{"formula": "Al2PAs", "sg": "P-4m2", "xc": "HSE06@PBE", "calculated electronic band gap [eV]": 1.91}